r²SCAN predicts that GaAl3P2As2 (Amm2, No. 38) (at 2 GPa) (remark: without LO-TO splitting) has a highest phonon wavenumber at q = 0 (without LO–TO splitting) of 437 1/cm. PET-MAD-S 1.6 (machine-learned potential) gives LuTaS4 (C2/c) (+0.5% uniaxial strain along [001]) a lowest zone-centre optic mode frequency (negative when imaginary) of 69.18 1/cm. SevenNet-0 (machine-learned potential) predicts that LiSrCuCl3F3 (P1, No. 1) (remark: not the ground state) has a Debye temperature from elastic constants of 230.2 K. SCAN+rVV10 gives Ba2LaZrO6 (C2/m, No. 12) (at 8 GPa) a calculated E_gap of 0.00 eV.